Q: What does PET-OMat-S (machine-learned potential) give for Pb7SSe5Te [R3m]?
A: The wavenumber of the lowest-lying optical phonon at the Brillouin zone centre (negative if imaginary) is 18.14 cm⁻¹.

Q: What does r²SCAN+D3(BJ)-ATM give for S3 Se1 Te1 Zn5 [R3m]?
A: The effective mass of electrons is 0.17 m₀.

Q: What does vdW-DF2 give for CoNiP [P4/nmm] (remark: doubtful: the average over energy may be far from the value at the Fermi level itself, and can even change the other way)?
A: The average DOS within approximately ±0.4 eV of the Fermi level is 0.476 states/eV per atom.

Q: What does DFT-PBEsol give for Ge2 Hf1 O8 Ti1 [I-4]?
A: The low-frequency dielectric constant is 25.0.

Task: estimate the DFT-r2SCAN result for Ac1 Cs2 La1 S3 Te1 [Pm] (remark: doubtful).
Answer: effective mass of electrons 0.57 m₀

Task: estimate the SOGGA11 result for S4 Se2 Zr3 [P3m1] (remark: doubtful: it includes the strain energy of another functional's geometry).
Answer: ΔE_f -1.49 eV/atom

Task: estimate the DFT-r2SCAN result for Cu2 La1 O2 Sc1 Te2 [P4mm] (remark: doubtful).
Answer: orientationally averaged effective hole mass (harmonic average) 0.436 m₀

Q: What does DFT-PBEsol give for Mo1 Ta2 W4 [R-3m] (uniaxial strain ε = -0.8% along [0001])?
A: The cell volume per atom is 16.1 A^3/atom.

Q: What does rVV10 give for Hf1 S2 Se2 Sn1 [Pm] (remark: without LO-TO splitting)?
A: The top zone-centre optical mode is 300 cm⁻¹.

Q: What does DFT-PBEsol give for Al1 Ga2 Sb3 [I-4m2] (under uniaxial strain of +3.6% in the [100] direction, other dimensions fixed)?
A: The strain energy is 10.43 meV/atom and the uniaxial normal stress (compression negative) is 3.187 GPa.

Q: What does DFT-PBEsol give for K2PtS2 [Immm]?
A: The maximum phonon frequency at Γ (simulation cell) is 351.2 cm⁻¹.

Task: estimate the DFT-r2SCAN result for rhombohedral aluminum carbide (uniaxial strain ε = -2.4% along [11-20]).
Answer: strain energy 6.617 meV/atom and uniaxial normal stress (compression negative) -7.789 GPa